Calculated properties

NdNi2Sn2 (I4/mmm)
functional: r2SCAN meta-GGA
density of states at the Fermi energy: 0.67 per eV per atom

W$_{2}$Ir$_{5}$Pt (Amm2)
functional: r2SCAN meta-GGA
density of states at the Fermi energy: 0.60 per eV per atom

TiVTc$_{2}$ (Fm-3m)
functional: r2SCAN meta-GGA
density of states at the Fermi energy: 0.71 per eV per atom

AgZn4Ga4 (I4/mmm)
functional: r2SCAN meta-GGA
density of states at the Fermi energy: 0.29 per eV per atom

Ta$_{5}$Cu$_{4}$Si$_{4}$ (I4/m)
functional: r2SCAN meta-GGA
density of states at the Fermi energy: 0.25 per eV per atom

Ca$_{2}$ScIrO$_{6}$ (C2/m)
functional: r2SCAN meta-GGA
density of states at the Fermi energy: 0.28 per eV per atom

BaYPt$_{2}$Ga$_{2}$ (P-3m1)
functional: r2SCAN meta-GGA
density of states at the Fermi energy: 0.56 per eV per atom

Sr4Pd2Ag5 (P2/m)
functional: r2SCAN meta-GGA
density of states at the Fermi energy: 0.37 per eV per atom

Y$_{2}$Rh$_{3}$PtSi$_{4}$ (P-4m2)
functional: r2SCAN meta-GGA
density of states at the Fermi energy: 0.38 per eV per atom

CaMn$_{7}$O$_{12}$ (Im-3)
functional: r2SCAN+U
density of states at the Fermi energy: 0.12 per eV per atom

La$_{4}$AsTe$_{2}$S (P2/m)
functional: r2SCAN+rVV10
density of states at the Fermi energy: 0.44 per eV per atom

Y$_{2}$Zn$_{7}$Ga (P-4m2)
functional: r2SCAN meta-GGA
density of states at the Fermi energy: 0.45 per eV per atom

MgTi$_{2}$Rh$_{3}$ (P4/mmm)
functional: r2SCAN meta-GGA
density of states at the Fermi energy: 0.59 per eV per atom

Y8S11 (Cmcm)
functional: r2SCAN meta-GGA
density of states at the Fermi energy: 0.15 per eV per atom

MgMnRh$_{2}$C (P4/mmm)
functional: r2SCAN meta-GGA
density of states at the Fermi energy: 0.44 per eV per atom

YNi3ZnB (P6/mmm)
functional: r2SCAN meta-GGA
density of states at the Fermi energy: 0.37 per eV per atom